r2SCAN predicts that neutral Sn_Si (site 2 of 4) in orthorhombic SnSi7Ge8 [No. 38] (32-atom supercell, referenced to the pure elements) has a defect formation energy of 0.34 eV.